MnTe (P63/mmc, No. 194), 4 GPa | DFT (PBE) | net spin moment 1.86 Bohr magnetons per atom
AlB2-type HfB2 (P6/mmm, No. 191) | optB88-vdW (remark: without LO-TO splitting) | ω_max(Γ) 785 1/cm
GeS2 (I-42d), +3% uniaxial strain along [110], other dimensions held | HSE06@PBE | theoretical band gap 3.58 eV; vs experiment: unstrained GeS2 (phase not stated): band gap = 3.4 eV
TeSe5 (P1, No. 1), under uniaxial strain of -3% in the [001] direction, other dimensions fixed | DFT (PBEsol) (remark: without LO-TO splitting) | ω_max(Γ) 207 1/cm